We ran RPBE//r2SCAN+rVV10 on the etch step (*Si)2(*SiF)CF + HF(g) → (*Si)(*SiF)CHF + *SiF (HF breaking the C-Si back bond; C in place of the reacting Si atom) on dimerized Si(100)-(2×1) with one terminal Si-F bond per dimer atom (1.18 nm² cell) (remark: not checked against measurements) and found that its adsorption energy before reaction (negative if bound) is 0.01 eV and its reaction energy (from the separated reactants to the product) is -0.32 eV.